Computed values

compound	symmetry	case	theory	remark	lowest stable charge [e]
ScAl7N8	Cm	Ir on Sc's site, an ordered alloy	DD-RSH-CAM	a charge may not be stable	-4